DFT results

At the r2SCAN+D3(BJ) level, a 2D sheet of diindium pentatelluride (In2Te5) in C2/m, #12 (4-layer) shows an electron affinity of 4.1 eV.

According to rev-vdW-DF2, Ba2SrPd in Immm, #71 (remark: doubtful: it includes the strain energy of another functional's geometry) has a formation energy of -0.3 eV/atom.

At the HSE level, a (100)-oriented surface of Ru3RhAl4 in I4/mmm, #139 (6.3 Å slab) shows a calculated band gap of 0.0 eV.

According to LDA, a (0001)-oriented surface of Ag6Al in R-3, #148 (11.6 Å slab) has a work function of 4.8 eV.

According to r2SCAN+rVV10, the neutral Zr_Cu defect in ZrNi4Cu in F-43m, #216 (cell size N_atoms = 24) has a density of states within about 0.4 eV of the Fermi level of 0.635 states/eV per atom.

According to HSEsol, the (100) surface of PtNi8 in I4/mmm (11.2 Å film) (remark: doubtful: the cells may be in different spin or electronic states, so their differences needn't come from the stated change) has a net magnetic moment of 0.8 μB/atom.

At the HSE level, a (11-20)-oriented surface of MgHf2C in R-3m, #166 (8.1 Å slab) shows a density of states within about 0.2 eV of the Fermi level of 0.652 states/eV per atom.

At the optB88-vdW level, the Pb_Ti defect (6-fold site) in Ti4AlN3 in P63/mmc, #194 (with 4.17% lead) shows a calculated gap between filled and empty levels of 0.000 eV.

According to r²SCAN, AlIn2Ga5As7Sb in Pm, #6 has a density of 5.203 g/cm³, a mean distance to the nearest neighbour of 2.494 Å, a lattice constant a of 7.140 Å, a lattice constant b of 4.122 Å, a lattice constant c of 13.78 Å and a β of the conventional cell of 99.96 °.

According to GGA-PBEsol, ScInAl2N4 in R-3m, #166 has a mean electronic relative permittivity of 7.717 and a long-wavelength refractive index (mean over directions) of 2.778.

At the HSE level, a (010)-oriented surface of CaBi2O4 in C2/m, #12 (8.8 Å slab) shows a surface energy of 0.8 J/m2.

According to HSE, Co2Zr3Ge4 in C2/m, #12 has a density of states within about 0.4 eV of the Fermi level of 0.419 states/eV per atom.

According to GGA-PBEsol, the neutral V_Cd defect (site 6 of 6) in Cd6S2SeTe3 in P3m1, #156 (cell size N_atoms = 36) (remark: doubtful: the moment doesn't fit the electron count, so bands are partly filled on this k-mesh) has a net spin moment of the cell of 0.639 μB and a largest spin moment on one atom of 0.047 μB.

At the PET-OMat-S (machine-learned potential) level, the (100) surface of α-V2O5 in Pmmn (7.1 Å film) shows a surface energy of 0.4 J/m2.

According to PET-MAD-S 1.6 (machine-learned potential), a (100)-oriented surface of thallium(I) periodate (TlIO4) in I41/a, #88 (8.8 Å slab) has a surface energy of 0.3 J/m2.

At the BEEF-vdW level, the Cu_Au defect in Au3Ag7Zn in P3, #143 (substituted fraction x = 1/9) (remark: doubtful: it includes the strain energy of another functional's geometry) shows a substitution energy of 0.3 eV.

At the r²SCAN level, the Ga_Sb defect in Cu3SbSe4 in I-42m, #121 (substituted fraction x = 1/4) shows a substitution energy of -1.5 eV.

According to DD-RSH-CAM, the neutral In_Sc defect (site 3 of 3) in Sc3InGa2N6 in Amm2, #38 (cell size N_atoms = 24) has a calculated widest gap near the Fermi level of 2.248 eV and a calculated gap between filled and empty levels of 2.248 eV.

At the MACE-MPA-0 (machine-learned potential) level, ScTiSnN in P63mc, #186 shows a volume of 16 Å³/atom.

According to r²SCAN, the Sn_In defect in Mg7In in Fm-3m, #225 (substituted fraction x = 1/8) (remark: doubtful) has a substitution energy of 0.0 eV.

At the LDA level, the (110) surface of MgInSnBi in P4mm (14.6 Å film) shows a work function of 4.2 eV.

At the HSE level, the Ru_Cd defect in chalcopyrite cadmium tin arsenide (substituted fraction x = 1/8) (remark: doubtful) shows a net spin moment of the cell of 0.000 μB and a largest spin moment on one atom of 0.001 μB.

At the r2SCAN+D3(BJ) level, the (010) surface of LaAuS2 in C2/m (11.5 Å film) shows an ionization energy of 5.1 eV.

At the GGA-PBEsol level, a film with its surfaces parallel to the (100) planes of hafnia (HfO2) (ca. 7 Å thick) shows an ionization energy of 5.8 eV.